Simulation summary

[r2SCAN] Mo replacing Al at the Σ11(113)[1-10] symmetric tilt GB of L1_2-Al3Sc, solute at the Al site with the most free volume, 1 atom per 1.11 nm² (remark: not checked against measurements): segregation energy relative to a substitutional site in bulk Al3Sc (negative = favorable segregation) = -0.15 eV
[r2SCAN] Mn substituting for Al at the Al3Sc(111)/Ti-terminated TiN(111) coincidence interface, substitutional on Al (1.1 Å from the interface plane, one solute per 0.87 nm²), 1:4 commensurate cells, misorientation 0°, TiN strains -3.4% and -3.4% (remark: not checked against measurements; an idealized interface, with no sites tried inside the TiN): segregation energy relative to a substitutional site in bulk Al3Sc (negative = favorable segregation) = 0.36 eV
[r2SCAN] Mn-for-Sc substitution at the coincidence-type interphase boundary between (111)-oriented Al3Sc and (0001)-oriented Ti, solute replaces Sc, solute–interface distance 3.6 Å, concentration 1 atom per 0.87 nm², surface meshes matched 1:4, azimuthal rotation 0°, epitaxial strains in Ti of -1.6% and -1.6% (remark: not checked against measurements; an idealized interface, with no sites tried inside the Ti): segregation energy relative to a substitutional site in bulk Al3Sc (negative = favorable segregation) = -0.10 eV
[r2SCAN] W-for-Sc substitution at the CSL interface of Al3Sc(111) and WC-type TaN(0001) (N-terminated), 1 solute per 0.87 nm², 1:4 surface unit cell match, twist angle 0°, TaN strain -1.6% and -1.6% (remark: not checked against measurements; an idealized interface, with no sites tried inside the TaN): E_seg at the most stable segregation site, relative to a substitutional site in bulk Al3Sc (negative if bound) = -0.43 eV
[RPBE] Al3Sc(111)/O-terminated α-quartz SiO2(0001) coincidence interface with Co substituted on Sc sites, 1 solute per 0.87 nm², 3:4 surface unit cell match, twist angle 30°, SiO2 strain 1.7% and 1.7% (remark: not checked against measurements; an idealized interface, with no sites tried inside the SiO2; the partner has distorted; a lower structure may exist; the solute relaxes over 1 Å off that site): E_seg at the most stable segregation site, relative to a substitutional site in bulk Al3Sc (negative if bound) = -1.06 eV
[PBEsol] manganese substituting for aluminum at the coincidence interface of Al3Sc(111) with N-terminated wurtzite-type AlN(000-1), 1 solute per 1.16 nm², 4:13 surface unit cell match, twist angle 13.9°, AlN strain 3.2% and 3.2% (remark: not checked against measurements; an idealized interface, with no sites tried inside the AlN): E_seg at the most stable segregation site, relative to a substitutional site in bulk Al3Sc (negative if bound) = -0.54 eV